Simulation summary

| Crystal | Space group | Functional | Calculated excess of the least direct gap over the band gap by G0W0, before the exciton [eV] |
|---|---|---|---|
| monocalcium silicate-walstromite | - | G0W0 from r2SCAN | 0.00 |
| RaSiO3 | P-1, No. 2 | G0W0 from r2SCAN | 0.00 |
| BaIn2C2 | P-3m1, No. 164 | G0W0 from r2SCAN | 0.00 |
| La3SiO2N3 | Fmm2, No. 42 | G0W0 from r2SCAN | 0.18 |
| NaBa2Al2H11 | I4/mmm, No. 139 | G0W0 from r2SCAN | 0.00 |
| tetradecafluoropentacene | C2/m, No. 12 | G0W0 from r2SCAN | 0.04 |
| caesium metaphosphate | P2_1/c, No. 14 | G0W0 from r2SCAN | 0.00 |
| Ca3Al2Ge3O12 | Ia-3d, No. 230 | G0W0 from r2SCAN | 0.00 |
| ilmenite magnesium titanium trioxide | - | G0W0 from r2SCAN | 0.02 |
| YIn(AsO4)2 | I-4m2 | G0W0 from r2SCAN | 0.02 |
| tetralithium diphosphate | P-1, No. 2 | G0W0 from r2SCAN | 0.02 |
| wolframite-type scandium orthotantalate | - | G0W0 from r2SCAN | 0.00 |
| MgZn3S4 | P-43m, No. 215 | G0W0 from r2SCAN | 0.00 |
| CsSnSbTe3 | P2_1/m, No. 11 | G0W0 from r2SCAN | 0.04 |
| Al4GeO8 | C2/m | G0W0 from r2SCAN | 0.06 |
| BaMgSbF | P4/nmm | G0W0 from r2SCAN | 0.00 |